Relaxed structures from a DFT study of an adlayer of CuCp on Al/Cu-terminated θ-CuAl2(101)

They can include metastable forms and reference structures, such as a clean host or a free molecule. Learned potentials proposed many of the starting structures, and made any amorphous part.

A slab (Al48C15Cu27H15), relaxed in rev-vdW-DF2 with the first 30 atoms held:
105
Lattice="12.0884 0 0 -3.0221 11.6434 0 0 0 25" pbc="T T F"
Al 3.979 2.763 6
Al 10.023 2.763 6
Al 0.957 6.644 6
Al 7.001 6.644 6
Al -2.065 10.525 6
Al 3.979 10.525 6
Cu 0 1.254 6.348
Cu 6.044 1.254 6.348
Cu 3.022 5.135 6.348
Cu 9.066 5.135 6.348
Cu 0 9.016 6.348
Cu 6.044 9.016 6.348
Al 0.957 3.626 6.696
Al 7.001 3.626 6.696
Al 3.979 7.507 6.696
Al 10.023 7.507 6.696
Al 0.957 11.388 6.696
Al 7.001 11.388 6.696
Al 2.065 1.235 7.896
Al 8.11 1.235 7.896
Al -0.957 5.116 7.896
Al 5.088 5.116 7.896
Al 2.065 8.997 7.896
Al 8.11 8.997 7.896
Cu 3.022 3.607 8.244
Cu 9.066 3.607 8.244
Cu 0 7.488 8.244
Cu 6.044 7.488 8.244
Cu 3.022 11.369 8.244
Cu 9.066 11.369 8.244
Al 5.075 2.081 8.602
Al 11.074 2.076 8.611
Al 2.045 5.959 8.578
Al 8.114 5.996 8.59
Al -1.019 9.821 8.599
Al 5.092 9.853 8.606
Al 6.985 3.617 9.715
Al 0.962 11.327 9.746
Al 6.986 11.386 9.74
Al 0.97 3.537 9.78
Al 3.992 7.447 9.758
Al 10.079 7.43 9.83
Cu 0.036 5.89 10.147
Cu 6.044 5.951 10.138
Cu 2.998 9.804 10.131
Cu 3.023 2.072 10.153
Al 1.048 0.579 10.32
Cu 9.029 2.106 10.293
Al 10.126 4.415 10.31
Al 3.958 4.498 10.345
Cu 9.022 9.854 10.313
Al 6.948 0.528 10.492
Al 0.985 8.232 10.51
Al 7.049 8.224 10.492
Al 4.991 9.736 11.625
Al -0.92 9.751 11.571
Al 11.138 1.93 11.719
Al 4.954 2.042 11.672
Al 8.053 5.774 11.66
Al 1.959 5.935 11.758
Cu 3.037 0.414 12.016
Cu 8.975 0.421 12.045
Cu 5.919 4.353 11.978
Cu 3.023 8.203 12.04
Cu 0.121 4.202 12.064
Cu 9.16 8.079 12.08
Al -1.32 6.212 12.325
Al 4.683 6.463 12.344
Al 7.519 10.197 12.34
Al 1.693 10.303 12.326
Al 7.506 2.555 12.369
Cu 9.672 3.907 12.619
Cu -2.446 11.605 12.58
Cu 3.455 4.132 12.706
Al 1.588 2.339 12.834
H 8.225 7.495 14.436
C 8.611 8.513 14.398
C 7.785 9.697 14.438
C -2.134 8.902 14.535
H 6.602 1.072 14.579
C 8.851 1.092 14.625
C 7.531 1.643 14.575
H -1.275 8.235 14.576
C 8.69 10.818 14.633
H 9.072 0.032 14.693
C 7.645 3.053 14.669
C 9.041 3.381 14.742
C -2.08 10.317 14.677
H 10.843 2.085 14.85
C 9.762 2.156 14.76
H 6.822 3.759 14.756
H 6.751 9.678 14.788
H 11.398 0.174 14.915
H 3.737 1.905 14.869
C 2.986 2.691 14.922
C 3.241 4.096 14.915
H -1.179 10.892 14.88
H 9.434 4.356 15.031
H 4.231 4.542 15.011
C 1.588 2.501 15.15
C 2.002 4.756 15.199
C 1.007 3.796 15.343
H 1.868 5.835 15.26
H 1.131 1.546 15.41
H -0.045 3.994 15.533

A slab (Al48C15Cu27H15), relaxed in rev-vdW-DF2 with the first 30 atoms held:
105
Lattice="12.0884 0 0 -3.0221 11.6434 0 0 0 25" pbc="T T F"
Al 3.979 2.763 6
Al 10.023 2.763 6
Al 0.957 6.644 6
Al 7.001 6.644 6
Al -2.065 10.525 6
Al 3.979 10.525 6
Cu 0 1.254 6.348
Cu 6.044 1.254 6.348
Cu 3.022 5.135 6.348
Cu 9.066 5.135 6.348
Cu 0 9.016 6.348
Cu 6.044 9.016 6.348
Al 0.957 3.626 6.696
Al 7.001 3.626 6.696
Al 3.979 7.507 6.696
Al 10.023 7.507 6.696
Al 0.957 11.388 6.696
Al 7.001 11.388 6.696
Al 2.065 1.235 7.896
Al 8.11 1.235 7.896
Al -0.957 5.116 7.896
Al 5.088 5.116 7.896
Al 2.065 8.997 7.896
Al 8.11 8.997 7.896
Cu 3.022 3.607 8.244
Cu 9.066 3.607 8.244
Cu 0 7.488 8.244
Cu 6.044 7.488 8.244
Cu 3.022 11.369 8.244
Cu 9.066 11.369 8.244
Al 5.079 2.082 8.609
Al 11.086 2.079 8.619
Al 2.049 5.958 8.581
Al 8.113 5.99 8.591
Al -1.008 9.835 8.612
Al 5.085 9.847 8.604
Al 6.996 3.611 9.723
Al 6.991 11.373 9.719
Al 0.983 3.536 9.798
Al 3.995 7.444 9.773
Al 10.07 7.441 9.822
Al 0.962 11.345 9.785
Cu 0.026 5.9 10.121
Cu 6.048 5.952 10.144
Cu 2.988 9.801 10.136
Cu 3.037 2.083 10.178
Al 1.039 0.589 10.324
Cu 9.04 2.098 10.271
Al 10.113 4.42 10.314
Al 3.989 4.492 10.326
Cu 9.022 9.855 10.309
Al 6.95 0.522 10.49
Al 0.975 8.237 10.517
Al 7.04 8.231 10.495
Al 8.064 5.796 11.645
Al 4.986 9.733 11.624
Al -0.921 9.782 11.587
Al 4.987 2.019 11.711
Al 1.956 5.906 11.728
Al 11.112 1.933 11.757
Cu 8.983 0.407 11.999
Cu 0.074 4.215 12.019
Cu 5.951 4.337 11.98
Cu 3.021 8.185 12.045
Cu 3.03 0.458 12.082
Cu 9.158 8.095 12.08
Al -1.292 6.255 12.303
Al 7.516 10.203 12.344
Al 1.691 10.302 12.342
Al 7.56 2.543 12.379
Al 4.656 6.404 12.366
Cu 3.468 3.99 12.639
Cu -2.457 11.622 12.594
Cu 9.682 3.985 12.658
Al 1.535 2.356 12.869
H 8.111 7.462 14.407
C 8.529 8.467 14.379
C 7.742 9.675 14.437
C -2.203 8.815 14.525
H 6.643 1.278 14.636
C 7.603 1.794 14.614
H -1.366 8.122 14.575
C 8.68 10.764 14.645
C 8.888 1.174 14.74
C 7.8 3.201 14.672
H 7.025 3.965 14.71
C -2.107 10.224 14.684
H 9.05 0.103 14.802
C 9.207 3.449 14.778
C 2.974 3.82 14.795
H 3.118 4.903 14.819
H 6.703 9.687 14.772
H 11.415 0.13 14.923
C 9.852 2.182 14.864
H -1.187 10.773 14.873
H 10.925 2.053 14.991
C 1.682 3.191 15.013
C 3.962 2.854 15.147
H 5.035 3.026 15.126
H 0.735 3.729 15.064
H 9.646 4.404 15.071
C 3.326 1.664 15.518
C 1.927 1.876 15.47
H 3.819 0.731 15.784
H 1.165 1.156 15.761

A slab (Al48C15Cu27H15), relaxed in rev-vdW-DF2 with the first 30 atoms held:
105
Lattice="12.0884 0 0 -3.0221 11.6434 0 0 0 25" pbc="T T F"
Al 3.979 2.763 6
Al 10.023 2.763 6
Al 0.957 6.644 6
Al 7.001 6.644 6
Al -2.065 10.525 6
Al 3.979 10.525 6
Cu 0 1.254 6.348
Cu 6.044 1.254 6.348
Cu 3.022 5.135 6.348
Cu 9.066 5.135 6.348
Cu 0 9.016 6.348
Cu 6.044 9.016 6.348
Al 0.957 3.626 6.696
Al 7.001 3.626 6.696
Al 3.979 7.507 6.696
Al 10.023 7.507 6.696
Al 0.957 11.388 6.696
Al 7.001 11.388 6.696
Al 2.065 1.235 7.896
Al 8.11 1.235 7.896
Al -0.957 5.116 7.896
Al 5.088 5.116 7.896
Al 2.065 8.997 7.896
Al 8.11 8.997 7.896
Cu 3.022 3.607 8.244
Cu 9.066 3.607 8.244
Cu 0 7.488 8.244
Cu 6.044 7.488 8.244
Cu 3.022 11.369 8.244
Cu 9.066 11.369 8.244
Al 5.054 2.064 8.628
Al 11.093 2.061 8.615
Al 2.026 5.962 8.606
Al 8.082 5.963 8.604
Al 5.065 9.841 8.607
Al -0.977 9.851 8.6
Al 0.962 3.577 9.694
Al 10.01 7.47 9.713
Al 0.973 11.303 9.746
Al 7.014 11.323 9.733
Al 6.994 3.59 9.754
Al 3.981 7.455 9.779
Cu 6.004 5.946 10.13
Cu 3.012 9.786 10.128
Cu 9.048 9.782 10.113
Cu 3.001 2.072 10.216
Cu 9.044 2.086 10.229
Cu -0.051 5.974 10.187
Al 0.983 0.516 10.395
Al 7.028 0.527 10.385
Al 0.979 8.336 10.379
Al 3.957 4.414 10.513
Al 9.995 4.426 10.513
Al 6.946 8.308 10.507
Al 5.077 2.046 11.664
Al 11.115 2.013 11.673
Al 1.978 5.873 11.689
Al 7.981 5.887 11.688
Al -1.124 9.762 11.833
Al 4.966 9.766 11.765
Cu -0.006 4.279 11.913
Cu 3.011 0.384 11.971
Cu 9.041 0.402 11.993
Cu 6.01 4.345 12.012
Cu 8.997 8.161 11.968
Cu 3 8.155 12.076
Al 1.71 10.305 12.326
Al 7.762 10.338 12.296
Al 1.793 2.745 12.401
Al 7.792 2.74 12.424
Al -1.462 6.396 12.419
Al 4.69 6.416 12.367
Cu 0.507 8.05 12.747
Cu 0.571 0.377 12.827
Cu 6.595 0.356 12.801
H 2.924 0.392 14.445
H 9.237 0.695 14.434
C 2.321 2.567 14.543
H 3.307 3.042 14.533
C 2.129 1.129 14.568
C 8.332 1.288 14.577
C 8.272 2.725 14.61
H 9.151 3.374 14.613
H -1.043 5.031 14.642
C -1.112 6.119 14.577
H 1.088 6.646 14.723
C 0.058 7 14.659
C 7.055 0.782 14.953
C 0.818 0.87 15.044
C 9.857 6.888 15.03
C 1.138 3.139 15.128
C 6.973 3.072 15.124
H 8.831 6.525 15.088
C -0.406 8.258 15.117
H 3.833 11.384 15.21
C 6.243 1.906 15.316
H 6.609 4.088 15.265
H 0.979 4.205 15.283
C -1.807 8.187 15.312
H 0.226 9.12 15.333
H -2.587 11.532 15.325
C 0.228 2.127 15.398
H 9.638 9.012 15.613
H 5.212 1.847 15.663
H 11.315 2.256 15.806

A slab (Al48C20Cu28H20), relaxed in rev-vdW-DF2 with the first 30 atoms held:
116
Lattice="12.0884 0 0 -3.0221 11.6434 0 0 0 25" pbc="T T F"
Al 3.979 2.763 6
Al 10.023 2.763 6
Al 0.957 6.644 6
Al 7.001 6.644 6
Al -2.065 10.525 6
Al 3.979 10.525 6
Cu 0 1.254 6.348
Cu 6.044 1.254 6.348
Cu 3.022 5.135 6.348
Cu 9.066 5.135 6.348
Cu 0 9.016 6.348
Cu 6.044 9.016 6.348
Al 0.957 3.626 6.696
Al 7.001 3.626 6.696
Al 3.979 7.507 6.696
Al 10.023 7.507 6.696
Al 0.957 11.388 6.696
Al 7.001 11.388 6.696
Al 2.065 1.235 7.896
Al 8.11 1.235 7.896
Al -0.957 5.116 7.896
Al 5.088 5.116 7.896
Al 2.065 8.997 7.896
Al 8.11 8.997 7.896
Cu 3.022 3.607 8.244
Cu 9.066 3.607 8.244
Cu 0 7.488 8.244
Cu 6.044 7.488 8.244
Cu 3.022 11.369 8.244
Cu 9.066 11.369 8.244
Al 5.086 2.093 8.595
Al 11.132 2.095 8.595
Al 2.03 5.949 8.598
Al 8.074 5.95 8.597
Al -0.99 9.835 8.636
Al 5.055 9.836 8.635
Al 3.99 7.432 9.732
Al 10.034 7.43 9.735
Al 0.961 11.36 9.724
Al 7.005 11.363 9.722
Al 0.975 3.56 9.784
Al 7.019 3.562 9.779
Cu 3.029 2.045 10.1
Cu 9.073 2.047 10.097
Cu -0.001 5.94 10.231
Cu 6.042 5.942 10.23
Cu 2.972 9.841 10.206
Cu 9.017 9.842 10.212
Al 0.981 0.588 10.34
Al 7.022 0.589 10.34
Al 4.045 4.398 10.396
Al 10.09 4.397 10.398
Al 0.935 8.268 10.524
Al 6.979 8.269 10.526
Al 2.078 5.877 11.625
Al 8.123 5.878 11.623
Al 4.971 1.997 11.745
Al 11.014 1.992 11.75
Al -1.055 9.745 11.728
Al 4.981 9.747 11.729
Cu 2.981 0.39 11.937
Cu 9.018 0.395 11.933
Cu 3.028 8.159 11.964
Cu 9.076 8.159 11.971
Cu 0.027 4.263 12.058
Cu 6.075 4.266 12.051
Al 1.719 2.489 12.328
Al 7.766 2.497 12.322
Al -1.283 6.507 12.442
Al 4.755 6.507 12.437
Al 1.565 10.247 12.423
Al 7.601 10.258 12.41
Cu 0.581 0.183 12.715
Cu 6.621 0.196 12.718
Cu 3.6 4.131 12.79
Cu 9.636 4.141 12.795
H 1.362 5.296 14.523
H 7.403 5.448 14.534
C 0.281 5.266 14.633
C 6.325 5.346 14.641
C -0.597 6.406 14.618
C 5.372 6.426 14.609
C 1.567 10.268 14.605
C 7.585 10.274 14.586
C 8.476 11.431 14.644
C 2.407 11.464 14.639
H 5.037 0.836 14.665
H 11.148 0.818 14.7
H -0.275 7.444 14.711
H 5.621 7.481 14.723
H 6.507 10.351 14.739
C -0.489 4.119 14.839
C 5.632 4.152 14.843
H 0.487 10.302 14.758
H -0.108 3.103 14.915
H 6.079 3.163 14.924
C 4.087 5.852 14.877
C 10.174 5.92 14.893
C 4.23 4.446 14.964
C 10.222 4.506 14.971
H 3.166 6.409 15.017
H 9.292 6.536 15.037
H 7.986 8.126 15.048
C 8.375 9.139 14.964
C 2.402 9.18 15.024
C -2.329 10.958 15.01
C 3.708 11.056 15.024
H 2.059 8.153 15.137
H 7.565 0.083 15.226
C -2.402 9.55 15.193
C 3.691 9.652 15.25
H -1.464 11.587 15.22
H 3.467 3.758 15.329
H 9.417 3.87 15.343
H -1.571 8.908 15.473
H 4.545 9.055 15.561

A slab (Al48C20Cu28H20), relaxed in rev-vdW-DF2 with the first 30 atoms held:
116
Lattice="12.0884 0 0 -3.0221 11.6434 0 0 0 25" pbc="T T F"
Al 3.979 2.763 6
Al 10.023 2.763 6
Al 0.957 6.644 6
Al 7.001 6.644 6
Al -2.065 10.525 6
Al 3.979 10.525 6
Cu 0 1.254 6.348
Cu 6.044 1.254 6.348
Cu 3.022 5.135 6.348
Cu 9.066 5.135 6.348
Cu 0 9.016 6.348
Cu 6.044 9.016 6.348
Al 0.957 3.626 6.696
Al 7.001 3.626 6.696
Al 3.979 7.507 6.696
Al 10.023 7.507 6.696
Al 0.957 11.388 6.696
Al 7.001 11.388 6.696
Al 2.065 1.235 7.896
Al 8.11 1.235 7.896
Al -0.957 5.116 7.896
Al 5.088 5.116 7.896
Al 2.065 8.997 7.896
Al 8.11 8.997 7.896
Cu 3.022 3.607 8.244
Cu 9.066 3.607 8.244
Cu 0 7.488 8.244
Cu 6.044 7.488 8.244
Cu 3.022 11.369 8.244
Cu 9.066 11.369 8.244
Al 5.059 2.082 8.568
Al 11.114 2.095 8.592
Al 2.029 5.931 8.612
Al 8.101 5.982 8.623
Al -1.02 9.829 8.593
Al 5.055 9.845 8.611
Al 7.004 3.561 9.698
Al 3.98 7.455 9.695
Al 0.948 11.333 9.717
Al 6.978 11.386 9.717
Al 0.998 3.521 9.765
Al 10.056 7.474 9.814
Cu 3.053 2.014 10.105
Cu 9.066 2.068 10.156
Cu -0.001 5.937 10.236
Cu 6.008 5.963 10.198
Cu 2.962 9.852 10.194
Al 1.03 0.568 10.327
Al 6.976 0.609 10.338
Cu 8.998 9.858 10.283
Al 3.97 4.424 10.393
Al 10.111 4.385 10.359
Al 0.974 8.252 10.52
Al 6.991 8.278 10.508
Al 8.073 5.826 11.59
Al -0.983 9.767 11.6
Al 4.971 9.763 11.639
Al 2.021 5.889 11.727
Al 11.046 1.904 11.789
Al 4.85 2.063 11.89
Cu 5.995 4.277 11.916
Cu 3.038 8.143 11.926
Cu 3.051 0.361 11.999
Cu 8.925 0.431 11.983
Cu 0.051 4.192 11.983
Cu 9.074 8.145 12.067
Al 7.577 2.504 12.308
Al 1.777 2.482 12.354
Al -1.392 6.297 12.433
Al 4.779 6.559 12.42
Al 7.527 10.316 12.37
Al 1.571 10.162 12.518
Cu 0.589 0.124 12.642
Cu 6.447 0.268 12.694
Cu 9.602 3.914 12.689
Cu 3.575 4.263 12.845
C 5.381 6.288 14.528
H 6.448 6.517 14.461
H 8.513 7.684 14.521
C 8.63 8.765 14.493
C 7.541 9.71 14.546
H 4.246 10.382 14.537
H 5.49 4.026 14.584
C -1.311 6.001 14.588
H -1.256 9.053 14.615
C -2.257 9.479 14.621
C 3.24 10.792 14.615
C 4.874 4.92 14.673
C 9.683 5.028 14.693
H 6.495 9.454 14.704
C 2.021 9.984 14.694
C -2.559 10.868 14.737
C 8.114 11 14.738
C -0.099 5.25 14.849
H 8.629 5.281 14.806
H 0.902 5.675 14.848
H 2.039 8.895 14.789
H 10.581 0.282 14.882
C 10.249 3.761 14.938
H 1.169 0.01 15.012
C -0.416 3.916 15.027
H -1.437 7.019 14.963
C 5.94 0.444 15.086
H 6.65 1.258 15.225
H 9.69 2.854 15.165
H 0.293 3.103 15.178
C 4.419 7.136 15.171
C 3.614 5 15.303
H 4.499 8.217 15.267
C 1.021 10.832 15.267
C 4.571 0.462 15.46
H 0.003 10.531 15.492
H 3.002 4.149 15.601
C 3.344 6.366 15.597
H 4.027 1.332 15.825
H 2.447 6.742 16.087

A slab (Al48C20Cu28H20), relaxed in rev-vdW-DF2 with the first 30 atoms held:
116
Lattice="12.0884 0 0 -3.0221 11.6434 0 0 0 25" pbc="T T F"
Al 3.979 2.763 6
Al 10.023 2.763 6
Al 0.957 6.644 6
Al 7.001 6.644 6
Al -2.065 10.525 6
Al 3.979 10.525 6
Cu 0 1.254 6.348
Cu 6.044 1.254 6.348
Cu 3.022 5.135 6.348
Cu 9.066 5.135 6.348
Cu 0 9.016 6.348
Cu 6.044 9.016 6.348
Al 0.957 3.626 6.696
Al 7.001 3.626 6.696
Al 3.979 7.507 6.696
Al 10.023 7.507 6.696
Al 0.957 11.388 6.696
Al 7.001 11.388 6.696
Al 2.065 1.235 7.896
Al 8.11 1.235 7.896
Al -0.957 5.116 7.896
Al 5.088 5.116 7.896
Al 2.065 8.997 7.896
Al 8.11 8.997 7.896
Cu 3.022 3.607 8.244
Cu 9.066 3.607 8.244
Cu 0 7.488 8.244
Cu 6.044 7.488 8.244
Cu 3.022 11.369 8.244
Cu 9.066 11.369 8.244
Al 5.088 2.086 8.592
Al 11.132 2.085 8.593
Al 2.026 5.962 8.622
Al 8.069 5.961 8.621
Al -0.963 9.861 8.594
Al 5.081 9.861 8.594
Al 3.953 7.519 9.738
Al 9.998 7.516 9.735
Al 0.994 3.555 9.811
Al 7.04 3.555 9.813
Al 1 11.305 9.822
Al 7.044 11.304 9.823
Cu 3.04 2.022 10.134
Cu 9.086 2.021 10.137
Cu 3.064 9.863 10.179
Cu 9.108 9.861 10.175
Al 1.024 0.55 10.331
Al 7.071 0.551 10.328
Cu -0.072 5.975 10.281
Cu 5.971 5.976 10.284
Al 0.983 8.413 10.329
Al 7.027 8.413 10.328
Al 4.006 4.336 10.526
Al 10.052 4.333 10.526
Al 2.032 5.934 11.563
Al 8.08 5.929 11.561
Al 5.026 1.935 11.661
Al 11.071 1.935 11.667
Al -1.045 9.7 11.847
Al 5.002 9.694 11.849
Cu 9.074 0.346 12.026
Cu 3.03 0.351 12.02
Cu 2.923 8.28 12.017
Cu 8.971 8.274 12.011
Cu 0.065 4.24 12.074
Cu 6.108 4.238 12.076
Al 1.687 2.394 12.322
Al 7.729 2.388 12.324
Al -1.528 6.42 12.351
Al 4.511 6.422 12.35
Cu 0.55 7.818 12.639
Cu 6.597 7.809 12.633
Cu 0.53 0.047 12.668
Cu 6.57 0.034 12.657
Al 1.503 10.191 12.871
Al 7.556 10.185 12.863
C -0.59 4.716 14.446
C 5.451 4.715 14.443
H 5.059 3.699 14.461
H 11.102 3.702 14.46
C -1.398 5.91 14.454
C 4.638 5.905 14.45
C 0.755 5.089 14.614
C 6.795 5.093 14.609
C 5.545 7.021 14.645
H 1.599 4.404 14.673
H 7.641 4.412 14.669
H 3.586 5.921 14.734
H 9.638 5.929 14.738
C 0.824 6.504 14.74
C 6.858 6.508 14.732
C -0.488 7.022 14.652
H 6.328 1.012 14.792
C -2.921 11.566 14.827
C 3.036 11.597 14.804
H 3.814 0.131 14.946
H 9.959 0.244 14.927
H 0.448 0.958 14.852
H 1.717 7.088 14.95
H 7.749 7.096 14.941
H -0.803 8.039 14.871
H 5.225 8.038 14.858
C 1.673 11.134 14.997
C 7.776 11.195 14.993
C -2.146 10.45 15.273
H -1.059 10.426 15.306
C 3.891 10.557 15.282
H 4.977 10.612 15.304
C 7.743 9.876 15.493
C 1.74 9.842 15.559
C 9.078 9.422 15.651
C 3.102 9.486 15.713
H 6.846 9.317 15.756
H 0.889 9.229 15.85
H 9.368 8.437 16.012
H 3.462 8.538 16.108

A slab (Al48C20Cu28H20), relaxed in rev-vdW-DF2 with the first 30 atoms held:
116
Lattice="12.0884 0 0 -3.0221 11.6434 0 0 0 25" pbc="T T F"
Al 3.979 2.763 6
Al 10.023 2.763 6
Al 0.957 6.644 6
Al 7.001 6.644 6
Al -2.065 10.525 6
Al 3.979 10.525 6
Cu 0 1.254 6.348
Cu 6.044 1.254 6.348
Cu 3.022 5.135 6.348
Cu 9.066 5.135 6.348
Cu 0 9.016 6.348
Cu 6.044 9.016 6.348
Al 0.957 3.626 6.696
Al 7.001 3.626 6.696
Al 3.979 7.507 6.696
Al 10.023 7.507 6.696
Al 0.957 11.388 6.696
Al 7.001 11.388 6.696
Al 2.065 1.235 7.896
Al 8.11 1.235 7.896
Al -0.957 5.116 7.896
Al 5.088 5.116 7.896
Al 2.065 8.997 7.896
Al 8.11 8.997 7.896
Cu 3.022 3.607 8.244
Cu 9.066 3.607 8.244
Cu 0 7.488 8.244
Cu 6.044 7.488 8.244
Cu 3.022 11.369 8.244
Cu 9.066 11.369 8.244
Al 5.092 2.09 8.596
Al 11.115 2.084 8.582
Al 2.014 5.946 8.606
Al 8.049 5.946 8.613
Al -0.974 9.859 8.595
Al 5.05 9.861 8.585
Al 3.948 7.499 9.707
Al 9.989 7.499 9.695
Al 0.988 3.539 9.776
Al 7.044 3.561 9.787
Al 0.98 11.331 9.799
Al 7.011 11.312 9.762
Cu 9.067 2.001 10.144
Cu 3.054 2.016 10.155
Cu 3.016 9.85 10.163
Cu 9.064 9.86 10.167
Al 1.033 0.542 10.347
Cu -0.08 5.96 10.253
Cu 5.969 5.976 10.298
Al 0.981 8.352 10.322
Al 6.996 8.427 10.307
Al 6.984 0.518 10.478
Al 4.034 4.27 10.541
Al 10.045 4.32 10.525
Al 2.011 5.895 11.559
Al 8.078 5.875 11.567
Al 11.062 1.966 11.673
Al 5.001 1.874 11.841
Al -1.102 9.687 11.779
Al 4.951 9.751 11.802
Cu 8.942 8.2 11.93
Cu 9.097 0.342 12.012
Cu 0.047 4.257 12.048
Cu 2.974 8.198 11.969
Cu 2.961 0.351 12.083
Cu 6.107 4.215 12.07
Al 7.707 2.37 12.332
Al 1.688 2.454 12.309
Al -1.505 6.442 12.342
Al 4.486 6.325 12.358
Al 1.665 10.231 12.387
Cu 6.536 7.771 12.571
Cu 0.439 0.151 12.663
Cu 0.577 7.883 12.662
Al 7.551 10.148 12.758
Cu 4.574 0.48 13.899
H 5.121 3.759 14.479
H -0.938 3.863 14.523
C 5.485 4.785 14.481
C -0.557 4.883 14.522
C 4.644 5.956 14.478
C -1.38 6.065 14.477
C 6.819 5.194 14.626
C 5.525 7.098 14.647
H 7.684 4.535 14.667
C 0.778 5.274 14.693
C 6.849 6.613 14.729
C -0.486 7.197 14.658
H 1.63 4.6 14.752
H 3.595 5.954 14.776
H 9.653 6.081 14.75
C 0.83 6.694 14.781
H -1.822 10.834 14.813
C -2.861 11.164 14.765
H 7.732 7.212 14.94
H 5.191 8.11 14.867
H -0.812 8.213 14.878
C 8.079 10.279 14.941
C 11.793 0.84 15.037
H 0.334 1.729 15.047
H 1.714 7.29 15.005
H 8.176 9.216 15.161
C 10.416 0.792 15.345
H 3.7 10.787 15.319
C 6.981 11.097 15.328
H 6.611 1.845 15.427
H 9.778 1.651 15.548
H 5.973 10.741 15.539
C 2.815 11.384 15.525
C 5.774 1.164 15.569
C 1.509 10.878 15.822
C 4.426 1.53 15.883
H 1.234 9.826 15.877
C 3.669 0.337 16.047
H 4.053 2.541 16.032
H 2.613 0.286 16.301

A slab (Al48C25Cu29H25), relaxed in rev-vdW-DF2 with the first 30 atoms held:
127
Lattice="12.0884 0 0 -3.0221 11.6434 0 0 0 25" pbc="T T F"
Al 3.979 2.763 6
Al 10.023 2.763 6
Al 0.957 6.644 6
Al 7.001 6.644 6
Al -2.065 10.525 6
Al 3.979 10.525 6
Cu 0 1.254 6.348
Cu 6.044 1.254 6.348
Cu 3.022 5.135 6.348
Cu 9.066 5.135 6.348
Cu 0 9.016 6.348
Cu 6.044 9.016 6.348
Al 0.957 3.626 6.696
Al 7.001 3.626 6.696
Al 3.979 7.507 6.696
Al 10.023 7.507 6.696
Al 0.957 11.388 6.696
Al 7.001 11.388 6.696
Al 2.065 1.235 7.896
Al 8.11 1.235 7.896
Al -0.957 5.116 7.896
Al 5.088 5.116 7.896
Al 2.065 8.997 7.896
Al 8.11 8.997 7.896
Cu 3.022 3.607 8.244
Cu 9.066 3.607 8.244
Cu 0 7.488 8.244
Cu 6.044 7.488 8.244
Cu 3.022 11.369 8.244
Cu 9.066 11.369 8.244
Al 5.051 2.083 8.601
Al 11.117 2.083 8.601
Al 1.979 5.927 8.6
Al 8.087 5.948 8.618
Al 5.029 9.828 8.613
Al -0.962 9.871 8.624
Al 3.966 7.419 9.664
Al 10.038 7.478 9.741
Al 6.998 11.354 9.725
Al 0.981 3.544 9.791
Al 7.008 3.554 9.757
Al 0.941 11.399 9.781
Cu 9.057 2.059 10.124
Cu 3.04 2.096 10.249
Cu 6.038 5.965 10.226
Cu 9.069 9.865 10.169
Al 4.024 4.476 10.328
Cu -0.031 5.976 10.258
Al 7.078 8.3 10.329
Cu 2.956 9.851 10.252
Al 0.969 0.615 10.401
Al 6.994 0.601 10.36
Al 10.042 4.442 10.384
Al 0.964 8.291 10.54
Al 5.059 9.819 11.584
Al 11.027 2.007 11.744
Al 2.048 5.864 11.663
Al 8.019 5.888 11.758
Al -1.07 9.744 11.766
Al 4.951 1.912 11.916
Cu 3.186 8.067 11.91
Cu 9.022 0.442 11.97
Cu 5.997 4.232 11.967
Cu -0.009 4.258 11.981
Cu 9.018 8.177 11.964
Cu 2.881 0.432 12.08
Al 7.69 10.338 12.288
Al 7.676 2.511 12.383
Al -1.352 6.554 12.438
Al 1.549 10.333 12.421
Cu 3.531 3.968 12.631
Al 4.684 6.3 12.694
Cu 6.515 8.088 12.684
Cu 0.477 0.14 12.828
Cu 6.618 0.2 12.754
Al 1.502 2.436 12.835
Cu 9.57 4.164 12.777
H 2.422 8.495 14.019
H -0.002 4.322 14.232
H 4.395 10.197 14.22
C 2.236 9.546 14.302
H 7.729 10.015 14.254
C 8.445 10.864 14.414
C -0.887 4.908 14.469
C 3.373 10.466 14.493
C -0.908 6.346 14.629
H 6.132 5.346 14.655
H 0.001 6.956 14.653
H 7.649 7.47 14.694
C 3.738 3.545 14.795
C 5.713 6.347 14.784
C 6.562 7.538 14.753
H 9.938 0.831 14.89
C 2.35 3.856 14.913
H 4.552 4.251 14.901
H 1.926 4.859 14.934
H 4.827 1.61 14.989
C 3.883 2.143 15.01
C 9.982 4.378 14.97
H -1.889 9.546 14.981
C 1.646 2.636 15.136
C 10.818 0.276 15.218
C 2.625 1.593 15.222
H 9.793 3.321 15.159
C 9.968 6.645 15.342
C 1.29 9.868 15.333
C -2.554 10.355 15.274
H 2.396 0.544 15.376
H 0.601 2.542 15.426
C 9.247 5.473 15.526
C 4.552 6.684 15.534
C 5.87 8.545 15.485
H 0.329 9.376 15.478
C 3.057 11.288 15.589
H 9.652 7.636 15.659
H 6.245 9.547 15.696
H 3.723 6.021 15.77
C 4.647 8.028 15.929
H 6.725 0.425 15.992
H 8.275 5.395 16.009
C 1.784 10.928 16.088
C 11.478 0.382 16.413
C -2.559 11.057 16.449
H 3.887 8.577 16.483
H 1.264 11.425 16.905
H 11.245 1.084 17.214
H -1.86 10.931 17.276
